Simulation summary

Within PBEsol ΔSCF on r²SCAN+rVV10 geometries, a surface Zr atom (bonded to 6 O, and to Cl of the adsorbate; 1.1 Å below the adsorbate-free surface's top heavy atom; one of 2 alike) beside intact adsorbed AlCl3 on bare monoclinic ZrO2(-111) (coverage 0.75 per nm²) (remark: its lab check passed, but had no case like this; its calibration, in a metal, may not carry over; at best metastable, as a reacted form is lower; less sure for a transition metal in a compound) is found to have a core-level Zr 3d5/2 binding energy (from the vacuum level of the adsorbate-free surface, calibrated to one measured line) of 186.55 eV.